PET-OMat-S (machine-learned potential) predicts that CoMoSi4 [#166] has a formation enthalpy of -0.24 eV per atom.